Computed values

a Mn3Cr2V4(10-10) slab in P-3m1 (13.9 Å thick) was studied in HSEsol, where its work function equals 4.19 eV.